Simulation summary

We ran PBEsol on HSE06 geometries on the La-N pair (La_Zr–N_O) in monoclinic ZrO₂ (charge -1, spin 1/2, on the O site with 4 Zr at a mean 2.21 Å, about C1 symmetry, nucleus: Zr with 6 O at 2.06 to 2.26 Å and 1 N at 2.28 Å, 2.28 Å from the atom with the most spin) (remark: this charge is never the stable one; the isotropic part lacks core polarization) and found that its ⁹¹Zr dipolar hyperfine term T (A∥ = a_iso + 2T) is 0.62 MHz. When 2H-WS2 (P63/mmc) with Te on 1% of the S sites (3.7×10²⁰ cm⁻³) (bulk layered crystal, periodic array of neutral dopants, at the undoped r2SCAN+rVV10 lattice, no spin-orbit coupling) is calculated with TASK on r2SCAN+rVV10 geometries (remark: not checked against measurements), the energy of the conduction-band valley on the K→H line at 0.25 of its length relative to the CB minimum, undoped host is 0.022 eV and the Δ energy of the conduction valley 0.25 of the way from K to H above the CBM, doped vs. undoped is 0.028 eV. When Li at an Ti site in a-Ti₄₂Si₈N₅₀ (mean over sites) is calculated with r2SCAN (remark: not checked against measurements; a learned potential made the glass; sites were chosen for an easy hop of the host's atom), the jump barrier into an adjacent titanium vacancy is 0.19 eV. We ran PBEsol on an adsorbed Co monomer on C-modified Rh(111) (¼ ML C) (remark: not checked against measurements; the search for paths was incomplete; a lower route may have been missed; the added element's arrangement is assumed) and found that its adatom migration barrier for hopping in the most favourable direction is 1.811 eV. When the vacancy-H pair (Vac_Al–Hᵢ) in theta-Al₂O₃ [C2/m, No. 12] (charge -2, Cs symmetry, local vibrational mode: the only one, mainly a stretch of O-H) is calculated with RPBE at r2SCAN's lattice, the harmonic mode frequency ω (100-site supercell, Brillouin zone sampled at one point) is 3670 cm^-1. When the aqueous Ge(OH)₂F-OSiH₃ + H₃PO₄ reaction (Ge–O cleavage, SiGe oxide cluster model) (3 further explicit waters, etchant at 1 mol/L, associative path) is calculated with r2SCAN-D4/SMD//B3LYP-D4 (remark: this method missed its lab check; the change with temperature is unreliable), the log10 of the pseudo-first-order Eyring rate constant per bond in s⁻¹ at 80 °C and 1 mol/L etchant is 4.4. When the dissociation of adsorbed CH₂C(CH₂)N into adsorbed CH₂CN and CH₂ on mixed Ni/Si-terminated NiSi(111) precovered with 2.6 nickel atoms per nm² (1.16 nm² cell) is calculated with harmonic transition-state theory on r2SCAN+rVV10//rev-vdW-DF2 (remark: the same calculation in rev-vdW-DF2 missed its lab check on clean surfaces' barriers; the barrier may be too low, as DFT didn't follow the whole path), the log10 of the rate constant of the forward reaction in s⁻¹ at 200 °C is -3.3, the log10 of the rate constant of the forward reaction in s⁻¹ at 300 °C is -0.3, the log10 of the rate constant of the forward reaction in s⁻¹ at 400 °C is 1.8 and the lg(k_rev/s⁻¹) at 300 °C, site-normalised, unit coverages is 0.6. We ran PBEsol on the S-vacancy pair (S_Si–Vac_Si) in 4H-SiC (in the lowest form on its migration path) (remark: a rival form or path lies close; not checked against measurements) and found that its charge-state +1 relaxation volume, Fermi level pinned to the valence band edge is -9.5 Å³ and its relaxation volume for q = +1, EF at the CBM is -9.3 Å³. We ran PBEsol on HSE06 geometries on the S-vacancy pair (S_O–Vac_O) in quartz (SiO₂) [P3₂21, No. 154] (charge +1, spin 1/2, about C1 symmetry) (remark: this charge is never the stable one) and found that its integrated spin density summed over all O sites is 0.22 electrons, its integrated spin density summed over all S sites is 0.11 electrons and its integrated spin density summed over all Si sites is 0.67 electrons. When H trapped at a vacancy of N in tetragonal Ta₄N₅ [I4/m, No. 87] (the lowest of the inequivalent N sites, H next to 5 Ta) is calculated with r2SCAN, the q_Bader(H) is -0.67 e and the hydrogen atomic volume V from Bader partitioning is 5.7 Å³. When Nb on the Ga site in 3C-GaP (net spin 2 μB at charge 0 and 1 μB at charge -1) is calculated with HSE06 + one-dimensional multiphonon theory (remark: the spin is unsure; from an extrapolated curve; such values missed their lab check badly, and real capture can be far faster), the direct nonradiative multiphonon electron capture cross section at T = 300 K, initial charge state 0 is 2.4e-15 cm², the direct nonradiative multiphonon electron capture cross section at T = 150 K, initial charge state 0 is 3.5e-15 cm², the direct nonradiative multiphonon electron capture cross section at T = 450 K, initial charge state 0 is 1.8e-15 cm², the Cn (300 K, direct multiphonon capture, defect charge q = 0 before capture) is 4.5e-08 cm³/s and the activation energy of the electron capture cross-section near 300 K, charge state 0 is -0.02 eV. When the gas-phase dissociative electron attachment e⁻ + CrCp(OH) → CrCp + OH⁻ is calculated with CCSD(T)//ωB97X-D3(BJ) (remark: not checked against measurements), the reaction threshold energy from thermochemistry at 0 K is 2.92 eV.